Computed values

orthorhombic Hf₄Ge₂Si₄SbTe (Amm2, orthorhombic) was studied in r2SCAN+rVV10, where its calculated density equals 9.17 g/cm3, its signed distance to the hull of all other phases (positive above) equals 44 meV/atom, its E_coh per atom equals 5.55 eV atom⁻¹ and its DOS at E_F equals 0.22 per eV per atom.
Within r2SCAN+rVV10, monoclinic BiScO₄ (P2/c, monoclinic) is found to have a calculated density of 7.04 g/cm3, a signed distance to the hull of all other phases (positive above) of 18 meV/atom and an E_coh per atom of 5.23 eV atom⁻¹.
trigonal KNa₂In(PO₄)₂ (P-3, trigonal) was studied in r2SCAN+rVV10, where its calculated density equals 3.62 g/cm3, its signed distance to the hull of all other phases (positive above) equals 17 meV/atom and its E_coh per atom equals 4.95 eV atom⁻¹.
trigonal LiHgAl₃Si₃O₁₂ (P-3, trigonal) was studied in r²SCAN, where its calculated density equals 3.73 g/cm3, its signed distance to the hull of all other phases (positive above) equals 60 meV/atom and its E_coh per atom equals 5.83 eV atom⁻¹.
Within r²SCAN, trigonal Ni₂Ir₁₁CdSn₁₂Bi₂ (P-3m1, trigonal) is found to have a calculated density of 12.40 g/cm3, a signed distance to the hull of all other phases (positive above) of 47 meV/atom, an E_coh per atom of 4.91 eV atom⁻¹ and a DOS at E_F of 0.41 per eV per atom.
hexagonal Al₂Mo₃N₆ (P6₃/mcm, hexagonal) was studied in r²SCAN, where its calculated density equals 6.66 g/cm3 and its E_coh per atom equals 5.77 eV atom⁻¹.
Cs2ZrO3 (Cmme) was studied in r2SCAN+rVV10, where its calculated density equals 4.40 g/cm3 and its E_coh per atom equals 5.30 eV atom⁻¹. Experiment gives Cs2ZrO3 (orthorhombic, Cmcm) a density of 5.2 g/cm³ (theoretical (X-ray) density).
Within r2SCANh, Cd15SnGe16N32 (P1) (no spin) is found to have a calculated density of 6.76 g/cm3.
rhombohedral Zn₃W₃O₈ (R3m, rhombohedral) was studied in r²SCAN, where its calculated density equals 9.36 g/cm3, its signed distance to the hull of all other phases (positive above) equals 76 meV/atom and its E_coh per atom equals 5.42 eV atom⁻¹.
Within r2SCAN+rVV10, orthorhombic TcB₃O₈ (P2₁2₁2₁, orthorhombic) is found to have a calculated density of 2.51 g/cm3, a signed distance to the hull of all other phases (positive above) of 70 meV/atom and an E_coh per atom of 6.09 eV atom⁻¹.
monoclinic iridium diboride (C2/m, monoclinic) was studied in r²SCAN, where its calculated density equals 12.55 g/cm3, its signed distance to the hull of all other phases (positive above) equals 78 meV/atom, its E_coh per atom equals 6.60 eV atom⁻¹ and its DOS at E_F equals 0.36 per eV per atom.
Within r2SCAN+rVV10, tetragonal LiBe₂InTe₄ (I-4, tetragonal) is found to have a calculated density of 5.04 g/cm3, a signed distance to the hull of all other phases (positive above) of 24 meV/atom and an E_coh per atom of 3.34 eV atom⁻¹.